Calculated properties

Na8SO3 (Pm-3m, cubic); PET-OMAD-S (machine-learned potential); compression modulus 41 GPa
Ag3Pt (Pm-3m, cubic); DFT-PBEsol; compression modulus 153 GPa
CoNiSi4 (P4/mmm, tetragonal); PET-OMAD-S (machine-learned potential); compression modulus 172 GPa
Pt3Ga (I4/mcm); PET-OMAD-S (machine-learned potential); compression modulus 222 GPa